{"formula": "MAX-phase GaCr₂N", "xc": "DFT (r2SCAN)", "bare Drude plasma energy [eV]": 2.01, "lowest bulk plasmon energy [eV]": 13.58, "percentage of solar radiation absorbed by an opaque slab [%]": 49, "luminous transmittance of a 10 nm thick film [%]": 25, "average imaginary part of the interband relative permittivity (800–2500 nm)": 24}
{"formula": "orthorhombic In₄YCa", "sg": "Pmmm", "xc": "DFT (r2SCAN)", "bare Drude plasma energy [eV]": 4.72, "minimum unscreened ħω_p over polarizations [eV]": 4.28, "lowest bulk plasmon energy [eV]": 12.21, "localised surface plasmon Q factor (−ε1/ε2) for 633 nm light": 0.21, "percentage of solar radiation absorbed by an opaque slab [%]": 37, "luminous transmittance of a 10 nm thick film [%]": 20}